Calculated properties

Crystal; Space group; System; Theory; Cell volume per atom [Å^3/atom]
Sc3Sn; P6_3/mmc; -; r2SCAN+rVV10; 22.6
Hg3Mg3S5Te; P3m1; -; SCAN+rVV10; 25.2
NaBa2CsCl6; R3; -; DFT-r2SCAN; 36.9
AgAlSiS4; I-4; -; DFT-PBEsol; 20.6
cesium tantalate; Cmmm; -; DFT-PBEsol; 14.6
ZrSe2Br2; C2/m; -2.4% biaxial strain in the (001) plane; r2SCAN+D3(BJ); 26.6
OsPt5; Cmmm; -; DFT-r2SCAN; 15.1
Ti3W3Si4; Amm2; -; DFT-r2SCAN; 14.5